DFT results

compound & space group & case & method & calculated band gap [eV] & expt. \\
\hline
cubic dicalcium stannide & - & - & DFT (PBEsol) & 0.61 & Ca2Sn (PbCl2 type, Pnma): band gap = 0.9 eV \\
KRhSe$_{2}$ & P-3m1 & - & PBEsol+DMFT & 1.14 & - \\
Bi$_{3}$S$_{3}$O$_{2}$ & I4/mmm & +0.8% (001) biaxial strain & DFT (LDA) & 0.28 & - \\
CuCOBr & Pmn2$_{1}$ & - & HSE06+D3 & 3.70 & - \\